Simulation summary

formula & case & theory & remark & barrier to migrate 10 Å from its lowest site [eV] \\
\hline
an extra Y atom in amorphous SiBCN with 8% H & charge +1, mean over cells & r²SCAN+rVV10 on r²SCAN geometries & not checked against measurements; the glass is a bond-switching model; the guest binds to a flaw of the glass in some cells; may be too low, as a lower state was found; a lower path may be missing & 4.03 \\
excess Ru atom in non-crystalline Hf₂Si₂O₅N₂ & charge: +1, configurational average over supercells & HSE06 on r²SCAN geometries & not checked against measurements; a learned potential made the glass; a lower path may be missing; an electronic state is unsure & 2.41 \\
excess Zn atom in non-crystalline Si₂N₂O & charge: 0, configurational average over supercells & PBEsol on r²SCAN geometries & not checked against measurements; a learned potential made the glass; the guest binds to a flaw of the glass in some cells; the glass settles at the lowest site, which raises the barrier & 2.62 \\
interstitial Sr in organosilicate glass (SiCOH) where methyl groups number one-third of the Si atoms & charge: +2, configurational average over supercells & r2SCAN meta-GGA & not checked against measurements; the glass is a bond-switching model & 1.23 \\